We ran rSCAN on delta3-molybdenum mononitride and found that its density of states within about 0.4 eV of the Fermi level is 0.383 states/eV per atom.
We ran PET-OMAD-S (machine-learned potential) on NbNaS2 (P63/mmc, no. 194) and found that its bulk modulus is 79 GPa.
We ran MACE-MPA-0 (machine-learned potential) on VTi2Hf2N5 (C2/m, no. 12) and found that its volume is 10.4 Å³ per atom.
We ran DFT-PBEsol on Zr6CO (P312, no. 149) and found that its volume is 18.0 Å³ per atom.
When potassium tetrafluoroaluminate (KAlF4) (I-4m2, no. 119) (+3% shear strain between [100] and [001]) is calculated with DFT-PBE (remark: without LO-TO splitting), the highest zone-center phonon is 760 cm⁻¹.
We ran rev-vdW-DF2 on MoWSe2Te2 (P-6m2, no. 187) (-0.5% biaxial strain in the (0001) plane) and found that its strain normal to the (0001) plane is 0.239 %.
When rock-salt sodium bromide is calculated with GW (G0W0@LDA), the calculated smallest direct gap is 6.483 eV. Experimentally, NaBr (Fm-3m) has a band gap of 7.5 eV (rock-salt, approximate).
When HfZrO4 (P21212, no. 18) is calculated with MS2 (remark: doubtful: it includes the strain energy of another functional's geometry), the formation energy is -3.66 eV per atom.
When zirconium monotelluride (ZrTe) (P-6m2, no. 187) is calculated with revPBE (remark: doubtful), the density of states within about 0.2 eV of the Fermi level is 0.161 states/eV per atom.
We ran DFT-PBEsol on SnZnPbSe4 (I-4, no. 82) (-1% uniaxial strain along [001]) and found that its volume is 30.2 Å³ per atom.
When Pt4SiGe3 (Pm, no. 6) (+0.5% biaxial strain in the (100) plane) is calculated with PET-MAD-S 1.6 (machine-learned potential), the volume is 16.2 Å³ per atom.
We ran MACE-MPA-0 (machine-learned potential) on InBAlN3 (P21, no. 4) (-2.4% uniaxial strain along [010]) and found that its energy relative to the unstrained cell is 3.933 meV/atom and its uniaxial stress, positive in tension is -5.231 GPa.
We ran PET-OMAD-S (machine-learned potential) on Rb2Cs3Br2I3 (I4/mmm, no. 139) (+0.8% uniaxial strain along [001]) and found that its energy relative to the unstrained cell is 0.246 meV/atom and its uniaxial stress, positive in tension is 0.190 GPa.
When InGaSeTe (R3m) (-3% biaxial strain in the (0001) plane) is calculated with PBE+D3(BJ), the strain normal to the (0001) plane is 2.286 %.
When ZrSi5C6 (P3m1, no. 156) is calculated with DFT (r2SCAN), the calculated smallest direct gap is 1.248 eV.
When silica (SiO2) (I41/amd, no. 141) is calculated with SevenNet-0 (machine-learned potential), the energy relative to the P41212 structure is 265.2 meV/atom.
When InAl2N3 (Cmc21) (-0.75% uniaxial strain along [001]) is calculated with DFT-PBEsol, the volume is 11.9 Å³ per atom.
We ran DFT (LDA) on Mo4SSe7 (Cm, no. 8) (+0.8% biaxial strain in the (100) plane) (remark: doubtful) and found that its electron effective mass is 0.56 electron masses.
When WMo2ReS8 (Imm2) is calculated with PBE+D3(BJ), the density of states within about 0.4 eV of the Fermi level is 0.239 states/eV per atom.
When AlInAsSb (Pmm2, no. 25) (at 2 GPa) is calculated with DFT-PBEsol, the lattice constant a is 5.310 Å, the lattice constant b is 5.379 Å, the lattice constant c is 3.079 Å, the density is 6.392 g/cm³ and the mean distance to the nearest neighbour is 2.753 Å.
When MoVN2 (P4/mmm, no. 123) (at 6 GPa) is calculated with DFT (LDA), the volume is 9.0 Å³ per atom.
We ran DFT-PBEsol on Cu2Nd2Mg (P4/mbm, no. 127) (-2.4% biaxial strain in the (001) plane, other dimensions held) and found that its mean distance to the nearest neighbour is 2.761 Å, its shortest distance from Nd to its first shell of neighbours is 2.893 Å and its longest distance from Nd to its first shell of neighbours is 2.939 Å.
When PVO4 (Cmmm) is calculated with hybrid DFT (HSE06) (remark: not the ground state; doubtful: the k-mesh, or the interpolation on it, may be too coarse), the magnetic moment is 0.21 μB per atom.
When Ni4Nb (I4/m, no. 87) is calculated with DFT (r2SCAN) (remark: doubtful: it includes the strain energy of another functional's geometry), the formation energy is -0.18 eV per atom.